Within RPBE on rescaled r²SCAN geometries, an isolated 1.28 nm thick (0001) slab of WC [#187] (ordered array of 6.8 oxygen adatoms per nm² on the upper face of 9 atomic layers ending in tungsten on both sides) (remark: not checked against measurements) is found to have a [E(slab + n O) − E(slab) − (n/2) E(O2)]/n without ZPE of -4.25 eV. Within DFT (PBEsol), rutile TiO2 with 1 Ti replaced by Bi and 1 interstitial hydrogen in a supercell of 16 formula units (most stable configuration found, cell and ions fully relaxed, P1 symmetry, ideal rutile axes (a ≤ b)) (remark: the same calculation in PBEsol on the r2SCAN+rVV10 structure missed its lab check; the rutile cell can't hold a distortion that may lower it) is found to have a high-frequency dielectric constant along a of 7.13, an electronic dielectric constant ε∞ along b of 7.17 and a high-frequency relative permittivity parallel to the c axis of 8.44. Within harmonic transition-state theory on rev-vdW-DF2, the reaction Co(acac)2* → Co(CH3C(O)CHC(CH2)O)(acac)* + H* on Co/Si-terminated CoSi(100) precovered with 1.9 acac per nm² (1.56 nm² cell, acac: acetylacetonate) (remark: this method missed its lab check on clean surfaces' barriers; may be too fast, as any rise to the separated fragments isn't counted) is found to have a log₁₀ of the forward rate constant kf (s⁻¹) at 200 °C of 0.4, a log₁₀ of the forward rate constant kf (s⁻¹) at 300 °C of 2.4 and a log₁₀ of the forward rate constant kf (s⁻¹) at 400 °C of 3.8. Within rev-vdW-DF2, SiH3CH3(ads) → SiH2CH3(ads) + H(ads) over EtCp-precovered (1.9 per nm²) Ni/Si-terminated NiSi(111) (surface cell area 1.54 nm²) (remark: this method missed its lab check on clean surfaces' barriers; no saddle was found on the path) is found to have an E_max(proposed path) − E(adsorbed reactant) of 0.00 eV and a peak energy of the proposed pathway relative to the adsorbed products at infinite separation of 1.21 eV. The reaction Zr(DME)* + 4 F* → Zr vacancy + ZrF4(DME)(g) (DME = 1,2-dimethoxyethane) at a top Zr atom (originally bonded to 6 F; already out on the surface, 6.4 Å from its lattice site) on fluorinated monoclinic ZrO2(-111), with 18.0 F per nm² (in a rebuilt form of the surface, 1.33 nm² cell) was studied in r²SCAN+rVV10 (remark: not checked against measurements; includes a rearrangement of the surface; the surface has many rebuilt forms, and lower ones may exist; the surface is metastable, as it has a lower form), where its ΔE_des of the etch product equals 3.52 eV. Within PBEsol + Landauer transport, Si at the Σ7 (321)[-111] symmetric tilt grain boundary in bcc W (substituting for W, 5.32 solute atoms per nm²) (remark: the same calculation in r2SCAN missed its lab check on pure metals' clean boundaries; the solute changed the boundary's structure; may not be converged) is found to have a ΔRA relative to the clean boundary of 0.42 fΩ m², a RA of 1.53 fΩ m², a mean electron reflection probability of 58.3 % and a Landauer conductance per unit cross-sectional area of 0.3814 ×10¹⁵ S/m². A freestanding [110]-oriented nanowire, 0.46 nm in diameter, of Ni [#225] (4 atoms per unit cell) was studied in RPBE on rescaled PBEsol geometries, where its g(EF), electronic density of states per atom at the Fermi level equals 1.91 states/(eV atom). Within HSE06 ΔSCF on r²SCAN geometries, a Ga atom (neighbours O at 1.83, 1.97, 1.99, 2.00, 2.08 and 2.26 Å; nearest metal Ga at 2.83 Å; 2.69 Å from the defect) at interstitial H (charge +1; as a hydroxyl; nearest metals Ga at 2.4 Å, Ga at 2.6 Å, Ga at 2.7 Å, In at 2.8 Å and In at 2.9 Å) in In-Ga-O in the amorphous phase (In:Ga at. ratio 1:5) (remark: not checked against measurements; a learned potential made the glass; without the cell's charged background, about 0.2 eV higher per unit of positive charge) is found to have a Ga 2p binding energy relative to the average for gallium in the defect-free film of -0.08 eV. O-substituted wurtzite Al0.75Sc0.25N (anion-site fraction 6.25%) with compensating cation vacancies (cation-site fraction 2.08%) (biaxially strained (0%) (0001) film, single Al35Sc12N45O3 SQS, coherent polarization reversal through the layered hexagonal phase) was studied in DFT (PBEsol) (remark: not checked against measurements), where its barrier height for polarization switching equals 241.8 meV per formula unit and its total energy change on polarization reversal with the dopant configuration frozen equals 9.2 meV per formula unit. Within DFT (r2SCAN), a Ga atom (neighbours O at 1.81, 1.85 and 1.90 Å; H at 1.58 Å; nearest metal In at 2.95 Å; 1.58 Å from the defect) at an O vacancy holding one H (charge 0; as H on metal; the missing O was bonded to 1 In and 3 Ga; nearest metals Ga at 1.4 Å, Ga at 2.2 Å, In at 2.3 Å, Ga at 2.7 Å and Ga at 3.3 Å) in In-Ga-O in the amorphous phase (In:Ga at. ratio 1:2) (remark: not checked against measurements; a learned potential made the glass; it may ionize in a larger cell; this method's Ga and In couplings were 30 to 70% too small in two measured radicals; the isotropic part lacks core polarization; this form is never the stable one in HSE06) is found to have an a_iso for ⁶⁹Ga of 861 MHz, a ⁶⁹Ga hyperfine tensor principal component with the smallest absolute value of 834 MHz, an intermediate-magnitude principal value of the ⁶⁹Ga hyperfine tensor of 834 MHz and a principal ⁶⁹Ga hyperfine coupling constant of largest magnitude of 916 MHz. a regular O atom near the interface of SiO2 on Si0.5Ge0.5(001) strained to Si (0.1 Å into the Si0.5Ge0.5 from interface 2, total charge +1, reaction: H in a bond of the channel → H on the interface's O) was studied in HISS + transition-state theory with a kT/h prefactor (remark: one path at one site in one model; more than one step, with one saddle converged; not checked against measurements), where its log10 of the ZPE-corrected forward rate constant in s⁻¹ at 125 °C equals -8.4, its log10 of the ZPE-corrected forward rate constant in s⁻¹ at 400 °C equals 0.6, its log10 of the ZPE-corrected reverse rate constant in s⁻¹ at 125 °C equals -6.7 and its log10 of the ZPE-corrected reverse rate constant in s⁻¹ at 400 °C equals 1.5. A C atom (bonded to 2 F, and to 2 Ru of the surface) of intact adsorbed CF2 on Ru(0001), with a full layer of H in fcc hollows (coverage 0.99 per nm²) was studied in PBEsol ΔSCF on r²SCAN+rVV10 geometries (remark: not checked against measurements; at best metastable, as a reacted form is lower; a bond of the surface opens), where its XPS chemical shift of C 1s vs. C bonded to 2 F in CF2(g) (adsorbate-free surface work function added) equals -5.84 eV. the reactant complex of the gas-phase abstraction Cu(P(CH3)3)(acac) + CH3 → Cu(CH3C(O)CHC(CH2)O)(P(CH3)3) + CH4 (doublet; acac: acetylacetonate) was studied in PBE0-D3(BJ)//ωB97X-D3(BJ) (remark: not checked against measurements), where its H − H(separated reactants) at 298 K equals -64.6 kJ mol⁻¹. Within HSE06 + one-dimensional multiphonon theory, titanium-site technetium (Tc_Ti) in rutile TiO2 (spin-polarized, total moment 0 μB at charge state +3 and 1 μB at charge state +2) (remark: depends on the cell's size; the host also self-traps holes; other routes probably dominate; such values missed their lab check badly, and real capture can be far faster) is found to have a direct NMP hole capture cross section, 300 K, charge state +2 of 7.7e-20 cm², a direct NMP hole capture cross section, 150 K, charge state +2 of 9.2e-20 cm², a direct NMP hole capture cross section, 450 K, charge state +2 of 6.6e-20 cm², a hole trapping coefficient at 300 K via direct multiphonon emission, trap charge state +2 prior to capture of 5.6e-13 cm³/s and an activation energy of the hole capture cross section near 300 K for charge state +2 of -0.01 eV. an extra Ag atom in hydrogenated amorphous silicon carbonitride (SiCN:H) with 21% H (charge +1, mean over cells) was studied in DFT (r2SCAN) (remark: the glass is a bond-switching model), where its Q_Bader(Ag) at the saddle point of the migration path equals 0.49 e, its transition-state total magnetic moment for migration equals 0.0 μB, its d_min(Ag–X), X = any atom, migration saddle point equals 1.90 Å and its E_strain of the glass (transition state of migration) equals -0.35 eV. Within optB88-vdW//rev-vdW-DF2, MoI4 adsorbed on Mo(110) already carrying 3.6 C2H5 adsorbates per square nanometre (surface cell area 1.12 nm²) (remark: the same calculation in rev-vdW-DF2 missed its lab check on clean surfaces; an adsorbed state may be short-lived; it may split as it lands) is found to have an energy of adsorption (negative = exothermic) of -5.17 eV. Within HSE06-D3(BJ)//r²SCAN+rVV10 with a ωB97M-V cluster correction, the reaction O-H* + AlMe3 → O-AlMe2* + CH4 (first ligand exchange) on Si(111), with one OH on each top Si atom (1.15 nm² cell) (remark: not checked against measurements) is found to have an adsorption energy prior to reaction (negative values indicate binding) of -1.16 eV, an overall reaction energy ΔE (isolated reactants → isolated products) of -2.41 eV and an energy of reaction with all products still adsorbed, relative to the isolated reactants of -2.20 eV. Cl substituting for Sc at the coincidence interface of Al3Sc(111) with Si-terminated 3C-SiC(111) (one solute atom per 1.16 nm², matched at 4:13 surface cells, rotated by 13.9°, SiC strained by 4.1% and 4.1%) was studied in RPBE (remark: not checked against measurements; an idealized interface, with no sites tried inside the SiC), where its lowest segregation energy, referenced to a substitutional site in bulk Al3Sc (negative values favour segregation) equals -1.94 eV. Within DFT (PBEsol), the band of the bend of CH bonded to two C (the 5th highest in wavenumber of 9 such; 2 modes per cell) at the reacting site after the step N-H* + SiPh(OMe)3 → N-SiPh(OMe)2* + MeOH on β-Si3N4(0001) with 6.0 NH2/nm² and 6.0 NH/nm² (cell area 1.5 nm²) (remark: such values missed their lab check in r2SCAN+rVV10; the product may have lower forms) is found to have a mean harmonic wavenumber weighted by IR intensity of 968 cm-1. Within PBE0-D3(BJ)/SMD//B3LYP-D4 with no outer waters, the aqueous conversion of [Mn(C3H4N2)2(H2O)5]²⁺ (pentagonal bipyramidal, sextet, ligand bound by 2 ring N, protonated at ring N ×2) to [Mn(C3H4N2)2(H2O)4]²⁺ (octahedral, sextet, ligand bound by 2 ring N, protonated at ring N ×2) (balanced by liquid water; ligand, in any protonation state: pyrazole) (remark: not checked against measurements) is found to have a ΔG° at 25 °C of -24.5 kJ mol⁻¹. Germanium-site boron (B_Ge) in quartz-type GeO2 (spin-polarized, total moment 1 μB at charge state 0 and 0 μB at charge state -1) was studied in r²SCAN + one-dimensional multiphonon theory with HSE06 coupling (remark: one vibration describes it poorly; such values missed their lab check badly, and real capture can be far faster), where its electron capture cross-section σn at 300 K via direct multiphonon emission, defect charge q = 0 before capture equals 4.4e-20 cm². Within r²SCAN+rVV10, the etch step (*O)2SiF2 + CF3(g) → (*O)SiF2• + *OCF3 (CF3• breaking the Si-O back bond, from the O side) on amorphous SiO2 with 4.1 F per nm² (at a site with one Si that starts bonded to F at 1.56, F at 1.58, O at 1.60 and O at 1.61 Å, whose 1.61 Å bond breaks, 1.45 nm² cell) (remark: one patch of a glass that a learned potential made; one site of one small amorphous model; the surface is metastable, as it has a lower form) is found to have an out-of-plane dipole change per cell at the transition state (relative to the surface before reaction, positive outwards) of 0.15 e Å and a change in surface-normal dipole per cell with products adsorbed vs. the pre-reaction surface (outward positive) of -0.06 e Å. the aqueous species Cr(C2H8N2)2(H2O)2³⁺ (octahedral, quartet, ligand bound by 4 amine N; ligand, in any protonation state: ethylenediamine) was studied in B3LYP-D4/C-PCM with no outer waters, where its O–H bond length for the most positively charged H equals 0.973 Å, its vibrational ZPE equals 748.8 kJ mol⁻¹ and its number of atoms coordinated to Cr equals 6. the reaction Al(acac)Cl2* → Al(acac)Cl* + Cl* on Al/Cu-terminated θ-CuAl2(101) (acac: acetylacetonate) was studied in RPBE//rev-vdW-DF2 (remark: no saddle, as the path falls straight to the products; the reactant is unbound in this method, so this means little), where its E_max(proposed path) − E(adsorbed reactant) equals 0.02 eV. the [Ba(NH3)(OH)(H2O)6]⁺ cation in water (distorted dodecahedral, singlet) was studied in ωB97M-V/SMD//B3LYP-D4 with no outer waters, where its Wiberg bond order of the Ba–NH3 bond equals 0.05, its Ba–OH Wiberg bond index equals 0.06 and its maximum Ba–OH₂ Wiberg bond index equals 0.04. A technetium dopant on a zinc site in zinc monoxide (charge +2, spin 1/2, about Cs symmetry, nucleus: Zn with 4 O at 1.97 to 2.02 Å, 3.42 Å from the atom with the most spin) was studied in hybrid DFT (HSE06) (remark: the ground state is unsure; the isotropic part lacks core polarization), where its zinc-67 hyperfine interaction along the principal axis of weakest coupling equals 6.64 MHz, its ⁶⁷Zn HFC tensor eigenvalue of intermediate magnitude equals 6.74 MHz and its largest-magnitude principal value of the ⁶⁷Zn hyperfine tensor equals 8.13 MHz. Within DFT (r2SCAN), an O atom (bonded to 3 In and 1 Ga; 2.95 Å from the defect) at interstitial H (charge -1; as H on metal; nearest metals In at 1.8 Å, Ga at 2.5 Å, Zn at 2.7 Å, In at 3.0 Å and Ga at 3.1 Å) in amorphous In-Ga-Zn-O (In:Ga:Zn = 3:2:1) (remark: not checked against measurements; a learned potential made the glass; usually not the lowest form at this charge; without the cell's charged background, about 0.2 eV higher per unit of positive charge; with the core hole its sign may differ) is found to have an initial-state O 1s binding energy relative to the average for oxygen in the defect-free film of 0.29 eV and an initial-state O 1s core-level binding energy shift relative to the same atom in the defect-free structure of -0.20 eV. Within DFT (LDA), Hf0.5Zr0.5O2 (polar orthorhombic, No. 29) doped with Sr and Ta on 3.12% and 6.25% of the cation sites respectively (stress-free, Zr15Hf14Ta2SrO64 SQS supercell, one configuration) is found to have an orientationally averaged static dielectric constant, clamped cell of 23.4, an εaa(0) at fixed strain, a being the long axis of 20.8, a static dielectric tensor component ε22 at constant strain of 26.0 and a low-frequency dielectric constant along [001], the polar axis, at constant strain of 23.5. A Zn atom (bonded to 4 O; 3.88 Å from the defect) at an O vacancy holding one H (charge -1; as H on metal; the missing O was bonded to 1 Ga and 3 Zn; nearest metals Zn at 1.8 Å, Zn at 1.9 Å, Ga at 2.3 Å, Zn at 2.4 Å and Zn at 3.3 Å) in Ga-Zn-O in the amorphous phase (Ga:Zn at. ratio 1:2) was studied in HSE06 on r²SCAN geometries (remark: such values missed their lab check; a learned potential made the glass; metals trap two of the electrons, and in HSE06 such forms are almost never as stable as charge +1; includes a lasting rearrangement of the glass), where its ⁶⁷Zn NMR quadrupolar coupling parameter C_Q equals 9.6 MHz. Within r²SCAN+rVV10, the reaction O-Sn(OMe)3* + H2O → O-Sn(OH)(OMe)2* + MeOH (co-reactant's ligand exchange; following O-H* + Sn(OMe)4 → O-Sn(OMe)3* + MeOH; the grafted Sn is bonded to one O and one OH of the surface) on hydroxylated rutile SnO2(110), with 4.7 terminal OH and 4.7 bridging OH per nm² (1.29 nm² supercell) (remark: sensitive to the slab's thickness; the starting surface has a lower form; charges from the smooth valence density) is found to have an AIM charge of the reacting Sn atom in the transition structure of 2.50 e and an AIM charge of the reacting H atom in the transition structure of 0.64 e. the reaction Rh(C2H4)2(acac)* → Rh(CH3C(O)CHC(CH2)O)(C2H4)2* + H* on Rh(111) precovered with 10.2 Si per nm² (1.57 nm² cell, acac: acetylacetonate) was studied in rev-vdW-DF2 (remark: the surface itself rearranges), where its length of the breaking C-H bond in the transition state equals 1.87 Å, its magnitude of the imaginary vibrational wavenumber at the saddle point, slab kept rigid equals 408 cm-1, its net Bader charge of the adsorbate at the transition state equals -2.70 e and its zero-point energy correction to the forward activation energy equals -0.18 eV. The complex formed by an indium-site vacancy and indium-site tungsten (V_In–W_In) in bixbyite In2O3 (charge +1, spin 1/2, on the In site with 6 O at a mean 2.18 Å and the In site with 6 O at a mean 2.19 Å, about C1 symmetry, nucleus: In with 6 O at 2.10 to 2.27 Å, 2.22 Å from the atom with the most spin) was studied in PBEsol on HSE06 geometries (remark: this charge is never the stable one; the isotropic part lacks core polarization), where its ¹¹⁵In isotropic hyperfine constant equals -93.8 MHz and its axial hyperfine parameter b for indium-115 (with A∥ = a + 2b) equals -2.37 MHz.